Simulation summary

When BaHg8 (I4/mmm) is calculated with DFT (r2SCAN), the average volume per atom is 28 Å³ per atom.